{"formula": "GaPtSr", "sg": "P2_13", "xc": "r²SCAN", "volume [Å³/atom]": 25}
{"formula": "Mg4TeS3", "sg": "Pm-3m", "xc": "r²SCAN", "volume [Å³/atom]": 20}